[DFT-HSE06] ordered In0.5Al0.5S (100) (space group C2), t_film = 20.0 Å: ionisation energy = 4.84 eV
[DFT-HSE06] SrTcO3 (100) (space group C2/m), t_film = 12.2 Å: ionisation energy = 4.21 eV
[DFT-r2SCAN] CuAsSe2, slab cut parallel to the (100) plane, ~8 Å thick, indexed on the ordered crystal's axes: ionisation energy = 5.01 eV
[DFT-PBEsol] Zn6S5Se (100) (space group C2), t_film = 11.5 Å: ionisation energy = 5.92 eV
[DFT-HSE06] BaSr2CaSb2O (100) (space group I4mm), t_film = 9.9 Å: ionisation energy = 2.72 eV
[DFT-HSE06] TlCuS (space group P4/nmm), sheet, 2 layers: ionisation energy = 3.43 eV
[DFT-r2SCAN] Ca2CuFeO3S (100) (space group P4/nmm), t_film = 7.5 Å: ionisation energy = 3.85 eV
[SOGGA] Cd4SnS5 (100) (space group I4/mmm), t_film = 7.7 Å: ionisation energy = 4.94 eV
[HISS] germanium telluride (110) (space group P4/m), t_film = 13.8 Å: ionisation energy = 4.68 eV
[optB86b-vdW] Hf2ZrS3Se3 (space group P31m), isolated sheet, 2 ML: ionisation energy = 5.96 eV
[DFT-PBEsol] Na2LiRhH6 (110) (space group Fm-3m), t_film = 5.1 Å: ionisation energy = 5.06 eV
[HISS] CaPb2O2Cl2, isolated sheet: ionisation energy = 7.25 eV
[DFT-HSE06] silver thioarsenate (100) (space group Pmn2_1), t_film = 7.7 Å: ionisation energy = 6.49 eV
[HISS] InGeS3, isolated sheet: ionisation energy = 6.43 eV
[HSEsol] Pb4SnSe2Te3 (100) (space group I4mm), t_film = 4.4 Å: ionisation energy = 5.08 eV
[DFT-HSE06] hexagonal diamond Si (space group P63/mmc), (10-11) surface, 7.3 Å film, hydrogen-capped: ionisation energy = 5.16 eV
[HLE16] Sc3NO3 (010) (space group P2_1/m), t_film = 4.7 Å: ionisation energy = 6.12 eV
[DFT-HSE06] Ba4PoI4 (space group C2/m), (110) surface, 9.2 Å film: ionisation energy = 2.64 eV
[DFT-r2SCAN] alumina (100) (space group Cmc2_1), t_film = 14.6 Å: ionisation energy = 8.96 eV
[DFT-r2SCAN] In3P2As (100) (space group Pmn2_1), t_film = 8.4 Å: ionisation energy = 5.35 eV
[vdW-DF2] trigonal lithium hexafluorozirconate (11-20), t_film = 10.0 Å: ionisation energy = 8.73 eV
[optPBE-vdW] SiTe (space group Cmc21), sheet, 2 layers: ionisation energy = 4.67 eV
[TASK] barium trisulfide (100) (space group Aea2), t_film = 10.3 Å: ionisation energy = 4.35 eV
[vdW-DF3-opt2] alpha-rubidium telluride (010), t_film = 5.5 Å: ionisation energy = 2.80 eV; vs measured: Rb2Te (phase not stated): ionisation energy 3.7 eV (photoemission threshold)
[DFT-HSE06] CaPtH4 (100) (space group Immm), t_film = 11.6 Å: ionisation energy = 5.79 eV
[DFT-HSE06] RbScO2, (110) film, about 10 Å thick (on the ordered crystal's own axes), with K for the outermost Rb: ionisation energy = 5.35 eV
[r2SCAN+rVV10] strontium hexafluorogermanate (110) (space group Fm-3m), t_film = 8.9 Å: ionisation energy = 8.10 eV
[HISS] digallium pentatelluride (space group Cmc2_1), isolated sheet, 1 ML: ionisation energy = 5.47 eV
[HISS] LiAlTe2 (space group I-42d), (110) surface, 6.7 Å film: ionisation energy = 6.40 eV
[r2SCAN+D3(BJ)] aluminum monotelluride (space group C2/m), isolated sheet, 2 ML: ionisation energy = 5.18 eV
[WC] HgTlCl (space group P4/nmm), (100) surface, 6.5 Å film: ionisation energy = 5.48 eV
[DFT-r2SCAN] KCdAs (100) (space group P4/nmm), t_film = 6.8 Å: ionisation energy = 3.56 eV